## amorphous In-Ga-Zn oxide (In:Ga:Zn = 2:1:2), Ga atom (bonded to 5 O; to 4 O without the defect; 2.77 Å from the defect) at an O vacancy holding one H (charge +1; as H on metal; the missing O was bonded to 2 Ga and 1 Zn; nearest metals Ga at 1.7 Å, Zn at 2.1 Å, Ga at 2.8 Å, Zn at 2.9 Å and In at 3.4 Å)
HSE06 on r2SCAN geometries results
remark: such values missed their lab check; a learned potential made the glass; includes a lasting rearrangement of the glass; the sign means little, as η is near 1
quadrupole coupling C_Q of ⁷¹Ga: -23.1 MHz

## second transition state (TS2) of neutral aqueous hydrolysis of the Si–N bond in the Si3N4 cluster model SiF₃–NHSiH₃, no further explicit waters, etchant at 1 mol/L, associative path; at this point: Si-N breaks
ωB97M-V/SMD//B3LYP-D4 results
Si-N Wiberg bond order (bond to the leaving group): 0.06
intrinsic atomic orbital charge on the central Si: 2.12 e
intrinsic atomic orbital charge on the leaving N: -1.02 e

## gas-phase ligand exchange Al(CH3CH(CH3)O)(CH3)2 + GeH4 → AlH(CH3)2 + GeH3OCH(CH3)2
ωB97X-D3(BJ) results
Al-O distance (reacting bond in the first reactant): 1.70 Å
Al-O Mayer bond order (reacting bond in the first reactant): 1.14
Hirshfeld charge on the Al in the first reactant: 0.61 e
Ge-H distance (reacting bond in the second reactant): 1.53 Å
Ge-H Mayer bond order (reacting bond in the second reactant): 0.96
Hirshfeld charge on the Ge in the second reactant: 0.24 e

## Re atom occupying an Ti site in amorphous TiSi, averaged over the different sites
RPBE on r2SCAN geometries results
remark: not checked against measurements; a learned potential made the glass
substitution energy (against bulk Re and bulk Ti): 0.89 eV

## wurtzite zinc monoxide (P6₃mc), phosphorus atom occupying an oxygen lattice site (PO), total magnetic moment 0 μB for q = +3 and 1 μB for q = +2, metastable configuration at q = +3
DD-r2SCAN results
remark: the same atoms are lower as another defect; a lower electronic state was found; it has rearranged away from the named sites; one charge is never the lowest (negative U); one vibration describes it poorly; such barriers missed their lab check, and real ones can be far lower
classical capture barrier from the configuration-coordinate curves (hole capture at charge +2): 0.07 eV

## ordered Hf₀.₅Zr₀.₅O₂ (Pc), tungsten–gallium complex (WHf–GaHf), polar orthorhombic phase, Hf and Zr in alternate (001) planes, charge -1, spin 1, about C1 symmetry, nucleus: Zr with 7 O at 2.02 to 2.31 Å, 3.41 Å from the atom with the most spin
HSE06 results
remark: hardly checked against measurements for such a metal; the isotropic part is numerically unsure by about 3 MHz; the isotropic part lacks core polarization
isotropic ⁹¹Zr hyperfine coupling a: -5.46 MHz

## Ru substituting for Ni at the coincidence interface of NiAl(110) with Ta-terminated WC-type TaN(0001), one solute atom per 1.51 nm², matched at 13:20 surface cells, rotated by 16.1°, TaN strained by 1.5% and -0.6%
r2SCAN results
remark: this method missed its lab check; an idealized interface, with no sites tried inside the TaN; the host has moments that may be an artifact; the conductor would break within itself first
Rice-Wang change in the work of separation per solute atom (negative if embrittling) (solute on the NiAl fracture surface): 0.21 eV
change in the work of separation per area (solute on the NiAl fracture surface): 0.02 J/m²

## beta-Ga2O3 (C2/m), Fe on Ga's site next to Ge on Ga's site, in its lowest form at each charge
HSE06 results
remark: the supercell may bias an open shell's anisotropy; not checked against measurements
slope of the formation energy with tensile biaxial strain in the (001) plane (charge 0): -74 meV/%
slope of the formation energy with tensile strain under uniaxial stress along [100] (charge 0): -18 meV/%

## gaseous CH2SiH3, name: silylmethyl radical
G0W0@ωB97X-D3(BJ)//ωB97X-D3(BJ) results
remark: not checked against measurements
binding energy of occupied level 7 (counted from the highest, with levels of like energy grouped): 17.9 eV
binding energy of occupied level 8 (counted from the highest, with levels of like energy grouped): 21.6 eV
binding energy of occupied level 9 (counted from the highest, with levels of like energy grouped): 22.8 eV

## cubic diamond (carbon), substitutional tungsten (WC), net magnetization 1 μB (q = +1), 2 μB (q = 0)
r2SCAN results
remark: this method missed its lab check
transition level above valence band (+1/0): 0.74 eV
transition level below conduction band (+1/0): 3.62 eV

## m-hafnium(IV) oxide, nitrogen–calcium complex (NO–CaHf), charge 0, spin 1/2, on the O site with 3 Hf at a mean 2.08 Å, about C1 symmetry, nucleus: Ca with 6 O at 2.18 to 2.38 Å and 1 N at 2.43 Å, part of the defect, 2.43 Å from the atom with the most spin
HSE06 results
remark: the isotropic part lacks core polarization
isotropic ⁴³Ca hyperfine coupling a: -0.59 MHz
axial ⁴³Ca hyperfine coupling b (A∥ = a + 2b): -1.70 MHz

## a-InZnO (In:Zn = 1:2), O atom (of a hydroxyl; neighbours In at 2.17 Å (which has 5 O), In at 2.33 Å (6 O), In at 2.34 Å (5 O); H at 0.970 Å; 0.97 Å from the defect) at interstitial H (charge +1; as a hydroxyl; nearest metals In at 2.5 Å, In at 2.5 Å, In at 2.6 Å, In at 2.7 Å and In at 3.5 Å)
r2SCAN results
remark: such values missed their lab check; a learned potential made the glass; includes a lasting rearrangement of the glass
quadrupole coupling C_Q of ¹⁷O: -5.25 MHz
field-gradient asymmetry η: 0.27